DFT results

| Compound | Case | Method | Remark | Result |
|---|---|---|---|---|
| one hafnium atom incorporated on the aluminum sublattice in the outermost plane of the aluminum-terminated (110) face of Al3Ti | - | r2SCAN+rVV10 on rescaled rev-vdW-DF2 geometries | the same calculation in rev-vdW-DF2 missed its lab check on pure metals | substitution energy E_sub (Hf on the Al site, elemental solid reference states) 1.39 eV; energy of the impurity at this site relative to the same kind of site 5.4 Å deep (negative means more stable here) 0.13 eV |
| Cu in place of one Ru atom 0.8 Å below the stepped Ru(10-15) surface | - | BEEF-vdW on rescaled rev-vdW-DF2 geometries | the same calculation in rev-vdW-DF2 missed its lab check on pure metals | substitution energy E_sub (Cu on the Ru site, elemental solid reference states) 0.13 eV; energy of the impurity at this site relative to the same kind of site 3.9 Å deep (negative means more stable here) -0.67 eV |
| single W_Al defect 2.3 Å beneath the Al-terminated (001) surface of θ-CuAl2 | - | r2SCAN+rVV10 on rescaled rev-vdW-DF2 geometries | the same calculation in rev-vdW-DF2 missed its lab check on pure metals | substitution energy E_sub (W on the Al site, elemental solid reference states) 1.40 eV; energy of the impurity at this site relative to the same kind of site 4.7 Å deep (negative means more stable here) 0.22 eV |
| single W-for-Ni substitution 0.3 Å under the mixed Ni–Si termination of NiSi(111) | lattice parameters b < a < c, W moves off the lattice site on relaxation | r2SCAN+rVV10 on rescaled rev-vdW-DF2 geometries | the same calculation in rev-vdW-DF2 missed its lab check on pure metals | substitution energy ΔE_sub (W source: solid W, Ni sink: bulk ferromagnetic Ni) 1.93 eV; energy of the impurity at this site relative to the same kind of site 4.0 Å deep (negative means more stable here) -0.10 eV |
| substitutional Al on one Si site 4.4 Å below the Si-terminated (112) surface of tetragonal WSi2 | - | BEEF-vdW on rescaled rev-vdW-DF2 geometries | the same calculation in rev-vdW-DF2 missed its lab check on pure metals | substitution energy E_sub (Al on the Si site, elemental solid reference states) 0.18 eV |
| O in place of one N atom 4.3 Å below the TiN(100) surface | - | rev-vdW-DF2 | this method missed its lab check on pure metals; run without spin, though it may be magnetic | substitution energy (O taken from gaseous H2O minus H2, N returned to gaseous NH3 minus 3/2 H2) -0.05 eV |
| Ni substituting for one Al atom at a depth of 2.4 Å in Al(111) | - | RPBE on rescaled rev-vdW-DF2 geometries | the same calculation in rev-vdW-DF2 missed its lab check on pure metals | substitution energy relative to bulk Al and ferromagnetic bulk Ni -0.68 eV; energy of the impurity at this site relative to the same kind of site 4.7 Å deep (negative means more stable here) 0.07 eV |
| stepped Ir(211) with one Ir atom at a depth of 2.2 Å replaced by Co | - | RPBE on rescaled rev-vdW-DF2 geometries | the same calculation in rev-vdW-DF2 missed its lab check on pure metals | substitution energy relative to bulk Ir and ferromagnetic bulk Co -0.17 eV; energy of the impurity at this site relative to the same kind of site 4.6 Å deep (negative means more stable here) -0.28 eV |
| Pt in place of one Cu atom 1.2 Å below the Cu(110) surface | - | BEEF-vdW on rescaled rev-vdW-DF2 geometries | the same calculation in rev-vdW-DF2 missed its lab check on pure metals | substitution energy E_sub (Pt on the Cu site, elemental solid reference states) -0.61 eV; energy of the impurity at this site relative to the same kind of site 3.7 Å deep (negative means more stable here) -0.01 eV |
| single Pd-for-Al substitution 4.9 Å under the mixed Al–Sc termination of Al3Sc(111) | - | BEEF-vdW on rescaled rev-vdW-DF2 geometries | the same calculation in rev-vdW-DF2 missed its lab check on pure metals | substitution energy E_sub (Pd on the Al site, elemental solid reference states) -0.83 eV |
| Ru substituting for one Rh atom at a depth of 4.0 Å in Rh(110) | - | BEEF-vdW on rescaled rev-vdW-DF2 geometries | the same calculation in rev-vdW-DF2 missed its lab check on pure metals | substitution energy E_sub (Ru on the Rh site, elemental solid reference states) 0.02 eV; energy of the impurity at this site relative to the same kind of site 5.2 Å deep (negative means more stable here) -0.02 eV |
| C_Ni in FM Ni(111) (site depth 4.0 Å) | C displaced from the lattice site after relaxation | BEEF-vdW on rescaled rev-vdW-DF2 geometries | the same calculation in rev-vdW-DF2 missed its lab check on pure metals | substitutional formation energy (C from CH4(g) − 2 H2(g), Ni to ferromagnetic solid Ni) 3.31 eV |